Calculated properties

near-interfacial N_i defect in a SiO2/Si3N4 stack, interface 1, 5.6 Å inside the a-SiO2, the 0 charge state binding to 1 O and 1 Si, the -1 state to 1 O and 2 Si by HSE06 (remark: one site in one model; shallow levels aren't counted) -> stable charge with the Fermi level at the VBM of amorphous Si3N4 0.00 e, stable charge with the Fermi level at the CBM of amorphous Si3N4 -1 e